First-principles data

| compound | case | method | remark | Fermi contact coupling of 115In at the atom carrying the most spin, charge state +1 [MHz] |
|---|---|---|---|---|
| vacant O site near the boundary between non-crystalline SiO2 and non-crystalline InGaZnO4 (model 2) | at a depth of 2.9 Å in amorphous SiO2 from interface 1, 2-fold coordinated by Si | hybrid DFT (HSE06) | one site in one model; the defect moves or rebonds away from this site; this method missed its lab check | 7836.2 |
| oxygen vacancy near the a-Al2O3/a-InGaZn4O7 interface | a-InGaZn4O7 side, 6.7 Å from interface 2, local coordination 1 Ga + 1 In + 1 Zn | hybrid DFT (HSE06) | one site in one model; this method missed its lab check | 4821.1 |
| oxygen vacancy near the a-HfO2/a-In3GaZn2O8 interface | a-HfO2 side, 0.4 Å from interface 1, local coordination 2 Hf + 1 In + 1 Zn | hybrid DFT (HSE06) | one site in one model; this method missed its lab check | 3485.7 |
| oxygen vacancy near the a-Al2O3/a-InGaZnO4 interface | distance to interface 1 = 6.4 Å, in a-InGaZnO4, nearest neighbors 2 × In, 2 × Zn | hybrid DFT (HSE06) | one site in one model; this method missed its lab check | 2076.7 |